AlN(0001) with 3/4 ML of F (1 ML = one per top-layer Al atom), surface Al atom (bonded to 3 N, and to C of the adsorbate; 1.7 Å below the adsorbate-free surface's top heavy atom) beside intact adsorbed AlMe2Cl, coverage = 1.00/nm2
functional: r2SCAN ΔSCF on r2SCAN+rVV10 geometries
remark: its lab check passed, but had no case like this; the slab has an unscreened polarization field; the slab's own field lowers the top's lines by roughly 0.55 eV against the substrate's; its calibration, in a metal, may not carry over; at best metastable, as a reacted form is lower; a bond of the surface opens
Al 2p3/2 binding energy (referenced to the vacuum level of the adsorbate-free surface, calibrated to one measured line): 80.07 eV

monoclinic hafnium oxide in P21/c, monoclinic, La–W defect pair (La_{Hf}–W_{Hf}), charge 0, spin 1/2, about C1 symmetry, nucleus: Hf with 7 O at 2.04 to 2.39 Å, 3.47 Å from the atom with the most spin
functional: HSE06
net unpaired spin inside the atomic Voronoi polyhedron: 0.006 electrons
Nd↑ − Nd↓ in the atom's PAW sphere: 0.005 electrons

cubic Y2O3 in Ia-3, Al on Y's site next to Al on Y's site, charge +1, spin 1/2, on the Y site with 6 O at a mean 2.28 Å and the Y site with 6 O at a mean 2.28 Å, about C1 symmetry, nucleus: Al with 5 O at 1.85 to 1.97 Å, part of the defect, 1.97 Å from the atom with the most spin
functional: DD-PBE0 on HSE06 geometries
remark: a lower, rearranged state exists; the isotropic part lacks core polarization
isotropic hyperfine parameter a for ²⁷Al: -21.7 MHz
²⁷Al anisotropic hyperfine constant b (A∥ = a + 2b): 0.90 MHz

first transition state in the aqueous cleavage of the Si-H bond of SiH3-H by water (helped by NH3), 3 further explicit waters, etchant at 1 mol/L, associative path; at this point: Si-O forms and H transfer
functional: B3LYP-D4/C-PCM
Si-H bond distance (bond to the leaving group): 1.524 Å
magnitude of the imaginary frequency ν‡: 133 cm⁻¹
interatomic distance r(Si-O) for the developing bond: 2.334 Å
angle of the bond being formed to the leaving-group bond: 178 °

amorphous phase of In-Ga-Zn-O with 2:1:2 cation stoichiometry, In atom (bonded to 5 O; 3.22 Å from the defect) at interstitial H (charge +1; as a hydroxyl; nearest metals In at 2.6 Å, In at 2.7 Å, Ga at 2.7 Å, In at 2.8 Å and In at 3.0 Å)
functional: HSE06 on r2SCAN geometries
remark: such values missed their lab check, which had only other elements; a learned potential made the glass
C_Q (e²qQ/h) of ¹¹⁵In: -253 MHz

the gas-phase ligand exchange Ga(C2H5)3 + SiCl(CH3)3 → Ga(C2H5)2Cl + Si(CH2CH3)(CH3)3
functional: ωB97M-V//ωB97X-D3(BJ)
Eckart κ(T) for the highest transition state at T = 100 °C: 1
Eckart κ(T) for the highest transition state at T = 200 °C: 1
Eckart κ(T) for the highest transition state at T = 300 °C: 1
Eckart κ(T) for the highest transition state at T = 400 °C: 1

O vacancy with added F near the SiO2/Si(001) interface (model 3), within non-crystalline SiO2, 5.6 Å from interface no. 1
functional: HSE06
remark: one site in one model
net spin magnetic moment in charge state -1: 0.00 μB
d_min of the F atom (bond to Si, q = -1): 1.701 Å
IAO charge of the F atom, charge state -1: -0.59 e

tetragonal Hf0.5Zr0.5O2:Ga,P (P42/nmc, 6.25% Ga and 6.25% P relative to all cations), no applied stress, one SQS realization with cell contents Hf14Zr14Ga2P2O64
functional: r²SCAN
remark: not checked against measurements; the tetragonal cell is distorted, and is tetragonal only on average
minimum pseudocubic lattice parameter: 5.054 Å
second-longest pseudocubic lattice parameter: 5.083 Å
largest of the three pseudocubic cell lengths: 5.219 Å